Calculated properties

N-doped amorphous In-Zn-O (one N_O, In:Zn = 5:1), O site, d(In–O) = 2.06, 2.13, 2.24 Å in the defect-free cell by HISS (remark: a learned potential made the glass; not checked against measurements, and a related check on crystals missed; one site in one model; includes a lasting rearrangement of the glass) → (1+/1-) transition level below the conduction band 0.20 eV, (1+/1-) transition level above the valence band 2.62 eV
peroxide center from intrinsic hole trapping (q = +2) in amorphous indium-gallium-zinc oxide with a metal atom ratio of 3:1:1, on atoms within a few Å of an O site at the VBM, initially bonded to Ga (1.83 Å), Zn (2.03 Å) and In (2.10 Å) by r2SCAN (remark: a learned potential made the glass; not checked against measurements, and a related check on crystals missed; a single hole may be bound too weakly; one site in one model; the holes would rather be in the valence band) → (2+/1+) double donor level below the conduction band 1.56 eV, (2+/1+) double donor level above the valence band -0.37 eV
interstitial H in amorphous In-Zn oxide (In:Zn = 1:2), 156-atom sample no. 7 by DD-PBE0 (remark: a learned potential made the glass; not checked against measurements; corrected for the glass's own relaxation) → position of the (+1/-1) defect level below the bottom of the conduction band (energetically most favourable site for each charge, hydride centres only at -1) -0.73 eV, (+1/-1) charge transition level below the conduction band minimum, between the most stable site of each charge state -0.37 eV
N_O defect in amorphous InGaZnO₄ with a low mass density of 5.24 g cm⁻³, where the host O had bonds of 1.91 Å to Ga, 1.95 Å to Zn and 2.17 Å to In by HSE06 (relaxed in HSE06) (remark: a learned potential made the glass; not checked against measurements, and a related check on crystals missed; the RPA puts such levels lower in energy; one site in one model) → (1+/1-) transition level below the conduction band 1.49 eV
interstitial H in amorphous In-Ga oxide (In:Ga = 3:1), 180-atom sample no. 3 by HSE06 (relaxed in HSE06) (remark: a learned potential made the glass; not checked against measurements; the RPA puts such levels lower in energy) → position of the (+1/-1) defect level below the bottom of the conduction band (energetically most favourable site for each charge, hydride centres only at -1) -1.25 eV, (+1/-1) charge transition level below the conduction band minimum, between the most stable site of each charge state -0.97 eV
Cl-doped amorphous Ga-Zn-O (one Cl_O, Ga:Zn = 1:1), O site originally coordinated by two Ga at 1.92 and 1.96 Å and two Zn at 2.00 and 2.21 Å by HSE06 (remark: a learned potential made the glass; not checked against measurements; one site in one model; the ion has left its site, so it's more like an interstitial near a neutral vacancy; includes a lasting rearrangement of the glass) → (1+/1-) transition level below the conduction band -0.21 eV
chlorine substituting for oxygen in amorphous indium gallium zinc oxide (In:Ga:Zn = 1:3:2), O site with bonds of 1.79 Å to Ga, 1.94 and 2.10 Å to Zn and 2.41 Å to In before substitution by HSE06 (relaxed in HSE06) (remark: a learned potential made the glass; not checked against measurements; one site in one model; the ion has left its site, so it's more like an interstitial near a neutral vacancy) → (1+/1-) transition level below the conduction band 0.30 eV
substitutional N at the O site in amorphous In₂O₃, site: O, original coordination: 4 In (2.12, 2.15, 2.17, 2.47 Å) by HSE06 (remark: a learned potential made the glass; not checked against measurements, and a related check on crystals missed; the RPA puts such levels lower in energy; one site in one model; includes a lasting rearrangement of the glass) → (1+/1-) transition level below the conduction band 0.13 eV
H interstitial in amorphous In-Ga-Zn-O (In:Ga:Zn = 1:3:6), sample #2, 154 atoms by HSE06 (relaxed in HSE06) (remark: a learned potential made the glass; not checked against measurements; the RPA puts such levels lower in energy) → position of the (+1/-1) defect level below the bottom of the conduction band (energetically most favourable site for each charge, hydride centres only at -1) -0.61 eV, (+1/-1) charge transition level below the conduction band minimum, between the most stable site of each charge state -0.38 eV
nitrogen substituting for oxygen in amorphous indium gallium zinc oxide (In:Ga:Zn = 1:4:1), on a host O site, original nearest neighbours Ga (1.87 Å), Ga (2.10 Å) and In (2.18 Å) by DD-PBE0 (remark: a learned potential made the glass; not checked against measurements, and a related check on crystals missed; a single hole may be bound too weakly; one site in one model) → donor ionization energy (1+/0) 2.03 eV, (0/1-) acceptor level below the conduction band 0.76 eV, (1+/0) donor level above the valence band 1.98 eV, acceptor ionization energy (0/1-) 3.26 eV
Cl-doped amorphous Ga-Zn-O (one Cl_O, Ga:Zn = 5:1), O site, d(Ga–O) = 1.87, 1.93, 1.95 Å in the defect-free cell by r2SCAN (remark: a learned potential made the glass; not checked against measurements; one site in one model; includes a lasting rearrangement of the glass) → (1+/1-) transition level below the conduction band -0.25 eV
N on O's site in amorphous In-Zn oxide (In:Zn = 1:3), at an O site originally bonded to Zn at 1.96 Å, Zn at 1.96 Å, Zn at 2.00 Å, Zn at 2.05 Å by HSE06 (relaxed in HSE06) (remark: a learned potential made the glass; not checked against measurements, and a related check on crystals missed; the RPA puts such levels lower in energy; one site in one model) → (1+/1-) transition level below the conduction band 0.98 eV